HSE run on triclinic Hf4 La2 Li1 Na1 O12 [P1, No. 1] finished: computed smallest valence-to-conduction band gap at the same k-point = 5.496 eV
GW (G0W0@PBE) run on trigonal In1 N3 Sc2 [P-3m1, No. 164] finished: computed smallest valence-to-conduction band gap at the same k-point = 3.145 eV